{"formula": "AuRh₂La₂(1 0 0) surface", "sg": "P4/mbm", "case": "slab thickness = 3.7 Å", "xc": "DFT-HSE06", "electronic density of states near the Fermi level (within about 0.2 eV) [states/eV per atom]": 0.527}
{"formula": "HgI₂Cl", "sg": "P1", "case": "tellurium dopant on an iodine site (Te_{I}) (site 3 of 4), sublattice concentration 1/16", "xc": "rVV10", "total spin magnetic moment of the cell [μB]": 1, "largest on-site spin moment [μB]": 0.371}
{"formula": "Al₅GaP₆", "sg": "R3", "case": "lead dopant on an aluminum site (Pb_{Al}) (site 2 of 3), sublattice concentration 1/20", "xc": "rMGGAC", "computed largest gap near E_F [eV]": 1.438, "computed ε(lowest unoccupied) − ε(highest occupied) [eV]": 0.206}
{"formula": "RuYSi", "sg": "P4/nmm", "case": "titanium dopant on a ruthenium site (Ti_{Ru}), sublattice concentration 1/8", "xc": "DFT-PBEsol", "electronic density of states near the Fermi level (within about 0.4 eV) [states/eV per atom]": 0.755}
{"formula": "VB₂", "sg": "P3̄m1", "case": "tellurium dopant on a boron site (Te_{B}), sublattice concentration 1/36", "xc": "PBEsol+DMFT", "largest long-lived d-shell local moment in the paramagnetic state [μB]": 0.264, "largest instantaneous d-shell moment m_inst [μB]": 1.821}
{"formula": "Nb4AgAu11", "sg": "Fmm2", "case": "close pair", "xc": "DFT-HSE06", "remark": "doubtful: it includes the strain energy of another functional's geometry", "pair interaction energy (negative = attractive) [eV]": 0.034}
{"formula": "VIn₂ZnO₆", "sg": "P1", "case": "neutral vanadium antisite on the indium site (site 1 of 2), supercell of 30 atoms", "xc": "PBEsol+U", "total spin magnetic moment of the cell [μB]": 5, "largest on-site spin moment [μB]": 1.837}
{"formula": "V₂CaO₆", "sg": "C2/m", "case": "selenium dopant on a vanadium site (Se_{V}), sublattice concentration 1/6", "xc": "DFT-PBEsol", "lattice parameter a [Å]": 10.57, "lattice parameter b [Å]": 3.635, "lattice parameter c [Å]": 7.196, "average distance from the dopant site to its 5 nearest neighbors [Å]": 1.883, "relative change in volume per atom [%]": 0.501}
{"formula": "AlAu₆MgBa₂", "sg": "R3̄m", "case": "strontium dopant on a barium site (Sr_{Ba}), sublattice concentration 1/6", "xc": "DFT-PBEsol", "lattice parameter a [Å]": 6.858, "lattice parameter c [Å]": 17.93, "average distance from the dopant site to its 16 nearest neighbors [Å]": 3.705, "relative change in volume per atom [%]": -0.523}
{"formula": "Nb₂Ta₃Te₄", "sg": "Cm", "xc": "DFT-PBEsol", "density [g/cm3]": 10.83, "nearest-neighbor distance averaged over all atoms [Å]": 2.778, "lattice parameter a [Å]": 14.41, "lattice parameter b [Å]": 3.642, "lattice parameter c [Å]": 10.20, "β (conventional cell) [deg]": 134.8}
{"formula": "ZnPdIrCa₂(1 0 0) surface", "sg": "Imm2", "case": "slab thickness = 8.3 Å", "xc": "PET-MAD-S 1.6 (machine-learned potential)", "surface energy γ [J/m²]": 1.24}
{"formula": "Ga₂AuPt₂(1 0 0) surface", "sg": "P4/mbm", "case": "slab thickness = 7.4 Å", "xc": "DFT-HSE06", "workfunction [eV]": 4.99}
{"formula": "PbLi₂K₂O₄", "sg": "C2/m", "case": "neutral fluorine in an interstitial position (Fᵢ), supercell of 27 atoms", "xc": "DFT-PBEsol", "total spin magnetic moment of the cell [μB]": 1, "largest on-site spin moment [μB]": 0.548}
{"formula": "AuSrSi", "sg": "P3̄m1", "case": "barium dopant on a strontium site (Ba_{Sr}), sublattice concentration 1/18", "xc": "optB88-vdW", "remark": "doubtful: it includes the strain energy of another functional's geometry", "substitution energy [eV]": 0.20}
{"formula": "Co6Cu", "sg": "C2/m", "xc": "WC", "electronic density of states near the Fermi level (within about 0.4 eV) [states/eV per atom]": 1.083, "spin polarization around the Fermi energy [%]": -58.65, "largest on-site spin moment [μB]": 1.592}
{"formula": "AlAu₂Ca(112̄0) surface", "sg": "R3̄m", "case": "slab thickness = 8.9 Å", "xc": "HSEsol", "remark": "doubtful: it includes the strain energy of another functional's geometry", "surface energy γ [J/m²]": 1.13}
{"formula": "GaAg₂S₃(0 1 0) surface", "sg": "Cc", "case": "slab thickness = 12.0 Å", "xc": "DFT-r2SCAN", "electronic density of states near the Fermi level (within about 0.2 eV) [states/eV per atom]": 0.671}
{"formula": "Ag₃YCa₅", "sg": "Amm2", "xc": "PET-OMat-S (machine-learned potential)", "isotropic shear modulus μ (Hill approximation) [GPa]": 11.49, "VRH Young's modulus [GPa]": 30.73, "largest normal-mode wavenumber at the simulation cell's Brillouin-zone center [cm⁻¹]": 198.6, "E_mix (ref. Ca₂Ag and Y₂Ag, both P6̄2m) [meV atom⁻¹]": 30.50, "Poisson's ratio (Voigt–Reuss–Hill average)": 0.338, "polycrystalline longitudinal elastic wave velocity v_l [km s⁻¹]": 3.540}
{"formula": "RuCa₃O₆", "sg": "R3̄", "xc": "DFT-r2SCAN", "computed largest gap near E_F [eV]": 0.628, "computed ε(lowest unoccupied) − ε(highest occupied) [eV]": 0.000}
{"formula": "ZrHf₃C₂N₂(112̄0) surface", "sg": "R3m", "case": "slab thickness = 4.8 Å", "xc": "PET-OMAD-S (machine-learned potential)", "surface energy γ [J/m²]": 3.51}
{"formula": "YGeS", "sg": "P4/nmm", "xc": "PET-OMAD-S (machine-learned potential)", "frequency of the lowest Γ-point optical mode (negative values denote imaginary frequencies) [cm⁻¹]": 62.37}
{"formula": "SnZrS₃Se", "sg": "Imm2", "case": "niobium dopant on a tin site (Nb_{Sn}), sublattice concentration 1/4", "xc": "DFT-HSE06", "computed ε(lowest unoccupied) − ε(highest occupied) [eV]": 0.000}
{"formula": "Ga₃Ag₃Ca", "sg": "P2₁/m", "xc": "PET-OMAD-S (machine-learned potential)", "cell volume per atom [A^3/atom]": 18.3}
{"formula": "Bi₄InAlSe₈", "sg": "P2/m", "xc": "DFT-r2SCAN", "remark": "doubtful: it relaxed to a cell whose proportions differ from the given one's by over 8%", "formation enthalpy [eV atom⁻¹]": -0.42}